First-principles data

With r2SCAN on HSE06 geometries, we obtain for sulfur replacing oxygen (S_O) in indium gallium zinc oxide (P2/m, No. 10) (Ga and Zn ordered in rows, charge +3, spin 1/2, on the O site with 3 In and 1 Zn at a mean 2.12 Å, about C1 symmetry) (remark: this charge is never the stable one) a net spin on all the Ga atoms of 0.00 electrons, a net spin on all the In atoms of 0.01 electrons, a net spin on all the O atoms of 0.48 electrons, a net spin on all the S atoms of 0.47 electrons and a net spin on all the Zn atoms of 0.04 electrons.